At the r2SCAN on r2SCAN+rVV10 geometries level, a C atom (in a molecule with no bond to the surface; bonded to 3 H and C; one of 3 alike) of intact adsorbed tBuCOOH on β-Si3N4(0001) with 6.0 NH2 and 6.0 NH per nm² (coverage 0.67 per nm²) shows a Bader atomic charge q(C) in the electronic ground state of 0.02 e, a C Bader charge (core-hole state, incl. hole charge) of -1.08 e, a Bader electron gain ΔN of the adsorbate in response to core ionization (overestimates the transferred charge) of 0.06 and an initial-state C 1s CLS range over like atoms (max − min) of 0.20 eV.
At the rev-vdW-DF2 level, subsurface B_i in W(100) (B in its lowest-energy position at 2.15–4.3 Å depth, 1.2 atoms nm⁻²) (remark: this method missed its lab check on pure metals) shows an incorporation energy of B with μ_B = E(BH3) − 3/2 E(H2) (gas-phase molecules, negative when exothermic) of 0.74 eV and an energy difference ΔE with respect to B at the surface adsorption site of 3.22 eV.
At the optB88-vdW//rev-vdW-DF2 level, the reaction N2H4* → NH2NH* + H* on Ru(0001) precovered with 1.3 DMPD per nm² (1.59 nm² cell, dmpd: 2,4-dimethylpentadienyl) (remark: the same calculation in rev-vdW-DF2 missed its lab check on clean surfaces' barriers) shows an intrinsic activation energy of the surface step, from the adsorbed reactant of 0.84 eV and an activation barrier for the back reaction starting from separately adsorbed products of 1.49 eV.
According to optB88-vdW//rev-vdW-DF2, Hf(NH3)Br4* → Hf(NH2)Br4* + H* on Hf/N-terminated HfN(100) (remark: the same calculation in rev-vdW-DF2 missed its lab check; a much lower path may exist) has an intrinsic activation energy of the surface step, from the adsorbed reactant of 1.74 eV.
According to HSE, a complex of a titanium-for-silicon substitution and an oxygen-for-carbon substitution in 4H-SiC (4H polytype, charge +1, spin 1/2, on the hexagonal site of C and the quasi-cubic site of Si, about Cs symmetry, nucleus: C with 3 Si at 1.85 to 1.86 Å and 1 Ti at 2.14 Å, 2.14 Å from the atom with the most spin) has a carbon-13 contact hyperfine coupling of -16.5 MHz, an axial component b of the carbon-13 hyperfine tensor (A∥ = a + 2b) of -0.83 MHz, a N↑ − N↓ in the atom's Voronoi cell of 0.012 electrons, a spin-up minus spin-down s occupation in the atom's PAW sphere of -0.003 electrons and an atomic p spin population ρ_p (PAW sphere) of -0.009 electrons.
According to RPBE//r2SCAN+rVV10, the etch step (*Ge)2(*SiH)Ge• + CCl4(g) → (*Ge)2(*SiH)GeCl + CCl3(g) (the dangling bond taking Cl from CCl4) on (100) surface of Si0.5Ge0.5 in the 2×1 reconstruction with one H at each end of every dimer (simulation cell of 1.22 nm²) (remark: not checked against measurements; one random arrangement of the alloy) has an initial-state adsorption energy E_ad (negative for binding) of 0.09 eV, an energy of the separated products relative to the separated reactants of -0.82 eV, a reaction energy ΔE_r (free reactants to adsorbed products, desorption excluded) of -0.68 eV and an energy required to desorb the volatile reaction product of -0.14 eV.
At the HISS level, a tantalum-for-hafnium substitution in ordered Hf0.5Zr0.5O2 [Pc] (spin magnetic moments of 1 and 0 μB in charge states -2 and -3, respectively) (remark: one charge is never the lowest (negative U); a lower electronic state was found; such barriers missed their lab check, and real ones can be far lower) shows a ΔE_b for electron capture, q = -2 (classical, from potential energy curves along the configuration coordinate) of 0.21 eV and a Marcus barrier for conduction-band electron capture by the -2 charge state of 0.08 eV.
At the scalar-relativistic CCSD(T) level, an isolated Fe⁰–Ga⁰ atom pair (lowest-energy state found, zero impact parameter, as a function of c.m. collision energy) (remark: not checked against measurements; less sure, as one determinant describes the pair poorly) shows a minimum interatomic separation R_min in a collision at 3 eV of 1.727 Å.
According to r2SCAN+rVV10, a free-standing (010) slab of polar orthorhombic (Pca21) ZrO2 with 6 cation layers (polar along c, bare 2×1 cell, Ti-doped (1 Ti for Zr per 54 Å² cell), dopants at the outermost cation layer) (remark: not checked against measurements) has a mean change on doping in the bond vectors of cation layer 1, counted from the face near the dopants of 0.12 Å, a mean change on doping in the bond vectors of cation layer 2, counted from the face near the dopants of 0.05 Å, a mean change on doping in the bond vectors of cation layer 3, counted from the face near the dopants of 0.01 Å, a mean change on doping in the bond vectors of cation layer 4, counted from the face near the dopants of 0.01 Å, a mean change on doping in the bond vectors of cation layer 5, counted from the face near the dopants of 0.00 Å and a mean change on doping in the bond vectors of cation layer 6, counted from the face near the dopants of 0.00 Å.
According to r2SCAN+rVV10, the reaction Zn-O + H2 → Zn-H + H-O of one molecule with one Zn-O bond in amorphous-phase Zn2SiO4 (at a representative 2.07 Å Zn–O bond, with the attacked Zn coordinated by 5 O, and the leaving O by 1 Si and 3 Zn at 96°, 117° and 121° to that bond) (remark: a learned potential made the glass; other bonds change too; reducing the cations instead may be far more favourable) has a ZPE correction to ΔE_rxn (relative to the separated gas molecule and glass) of 0.23 eV.
According to optB88-vdW//rev-vdW-DF2, the reaction Rh(acac)3* → Rh(acac)2* + acac* on Rh(111) precovered with 3.2 C2H5 per nm² (1.57 nm² cell, acac: acetylacetonate) (remark: the same calculation in rev-vdW-DF2 missed its lab check on clean surfaces' barriers; DFT didn't follow the whole path) has an intrinsic activation energy of the surface step, from the adsorbed reactant of 1.54 eV.
At the HSE06 on r2SCAN+rVV10 geometries level, layered hexagonal (held flat) AlN with Be on 8.33% of the cation sites and Sn on 8.33% of the cation sites (stress-free, one quasi-random Al40Be4Sn4N48 cell) (remark: not checked against measurements) shows a valence-band-edge shift from the wurtzite phase, referenced to the anions of 1.11 eV and a shift of the conduction band minimum from its wurtzite-phase value, referenced to the anions of 0.58 eV.
At the r²SCAN level, Ga on Al's site next to Y on Al's site in α-Al2O3 [R-3c] (charge 0, atom: Ga with 6 O at 1.92 to 2.04 Å, part of the defect) shows a ground-state q_Bader(Ga) of 1.98 e.
According to optB88-vdW//rev-vdW-DF2, AlHI2* → AlI2* + H*, Al/Cu-terminated θ-CuAl2(101) (remark: this method puts whole depositions too far uphill) has a reaction energy with each species adsorbed separately of -0.07 eV.
According to rev-vdW-DF2, the band of the Si-O stretch of OH bonded to Si (mixed with the motion of the slab's own bonds; 4 modes per cell) at the reacting site before the step O-H* + SiMe3(OMe) → O-SiMe2(OMe)* + CH4 on a-SiO2 (4.1 OH/nm²) (in-plane cell area of 1.5 nm²) (remark: such values missed their lab check in r2SCAN+rVV10; one small patch, and a learned potential made the glass) has a harmonic freq. (intensity-weighted avg.) of 945 cm⁻¹.
At the HSE06 (relaxed in HSE06) level, an H at an O vacancy site in amorphous In Hf oxide with In and Hf in the atomic ratio 5:1 (remark: a learned potential made the glass; not checked against measurements; the RPA puts such levels lower in energy; leaves out sites that trap nothing; some of its traps are shallow in r2SCAN, and may ionise in a larger cell) shows a site-to-site variation (standard deviation) of the +1/-1 level, after any energetically favorable hop at each charge of 0.38 eV.
At the r2SCAN with HSE06 band edges level, a vanadium-for-lithium substitution in ferroelectric LiNbO3 [R3c] (remark: this method missed its lab check on levels) shows a ZPL of the conduction-band-to-defect transition (initial charge state +4) of 2.56 eV, a lattice reorganization energy λ (e⁻ capture, initial q = +4) of 0.91 eV, a mean energy of the phonons coupled to electron capture by a center of charge +4 of 70 meV, a lower limit on the Huang–Rhys factor for electron capture by a center of charge +4 of 13.0, a classical barrier for electron capture by multiphonon emission at a center of charge +4 of 0.75 eV and a PL FWHM (300 K, electron capture, initial charge +4) of 0.64 eV.
At the r2SCAN on HSE06 geometries level, S on O's site next to Zr on Hf's site in monoclinic HfO2 [P21/c] (charge +1, spin 1/2, on the O site with 3 Hf at a mean 2.08 Å, about C1 symmetry, nucleus: Zr with 6 O at 2.04 to 2.23 Å and 1 S at 2.89 Å, part of the defect, 2.89 Å from the atom with the most spin) (remark: this charge is never the stable one; the isotropic part lacks core polarization; in a test radical the isotropic part was over 25% off the all-electron value) shows an anisotropic component (A∥ − A_iso)/2 of the ⁹¹Zr hyperfine tensor of -3.05 MHz.
At the harmonic transition-state theory on rev-vdW-DF2 level, the reaction OH* → H* + O* on Si-terminated tetragonal WSi2(112) precovered with 14.5 O per nm² (1.24 nm² cell) (remark: this method missed its lab check on clean surfaces' barriers; the surface itself rearranges; the layer rearranges into a lower form than its reference; the layer rearranges into a higher form than its reference, and a lower one may exist; the layer has a lower arrangement that the search missed; may include a further rebuilding of the surface) shows a log10 of the reverse reaction rate per site in s⁻¹ at unit coverages and 300 °C of -4.2.
At the r2SCAN+rVV10 level, the reaction Ga(CH3)2* + H* → GaCH3* + CH4(g) (elimination from an adsorbed fragment; the group's CH3 leaves with the other site's H, and its Ga atom bonds to that site) at two bonded surface atoms (Si-Ga(CH3)2 and Si-H) on Si(110) with all other surface sites terminated by H (in-plane supercell area of 1.25 nm²) shows a ΔZPE of the activation barrier of -0.07 eV and a ZPE correction to the reaction energy, to the separated products of 0.02 eV.
According to HSE, a complex of a zinc-for-gallium substitution and a tin-for-gallium substitution in monoclinic Ga2O3 (charge +1, spin 1/2, on the Ga site with 4 O at a mean 1.84 Å and the Ga site with 6 O at a mean 2.00 Å, about Cs symmetry, nucleus: Ga with 4 O at 1.83 to 1.87 Å, 4.44 Å from the atom with the most spin, mean of 2 alike) has a C_Q(⁶⁹Ga) of -15.1 MHz, a quadrupole asymmetry parameter of 0.87, a N↑ − N↓ in the atom's Voronoi cell of 0.001 electrons, an atomic p spin population ρ_p (PAW sphere) of 0.001 electrons and a N_d↑ − N_d↓ in the atom's PAW sphere of 0.001 electrons.
At the LAK on r2SCAN geometries level, an O atom (bonded to 1 In and 2 Zn at 1.91 to 2.30 Å) in amorphous In-Zn oxide (In:Zn = 2:1) (defect-free, quenched sample 5) (remark: such values missed their lab check; a learned potential made the glass) shows a ¹⁷O quadrupolar coupling constant C_Q of 4.26 MHz.
At the LDA level, a periodic (111) heterostructure of alternating BaTiO3 and BaZrO3 perovskite layers (alternating 2 and 2 cation layers, zero stress, space group R-3m, pseudocubic axes with a ≤ b ≤ c) (remark: the same calculation in r2SCAN+rVV10 missed its lab check; functionals disagree on whether it's polar) shows a soft-mode frequency along the a axis of 56 cm⁻¹, a frequency of the soft mode polarized along b of 56 cm⁻¹, a soft-mode frequency along the c axis of 56 cm⁻¹, a fractional soft-mode contribution to ε_ion along a of 0.84, a soft-mode fraction of the ionic dielectric constant along b of 0.84 and a fraction of the c-axis ionic permittivity due to the soft mode of 0.84.
According to rev-vdW-DF2, an ordered monolayer of the phosphonic acid C11H25O4P (R-PO(OH)2 → RPO3H* + ½ H2, R = 11-hydroxyundecyl) on clean gold (111) surface (surface density 3.43 molecules per nm², 1 in each cell) (remark: without the herringbone reconstruction) has a number of gauche dihedrals in the tail chains of 0 per cell, an average number of molecule–surface bonds of 2 per molecule and an average O(molecule)–Au(surface) bond distance of 2.29 Å.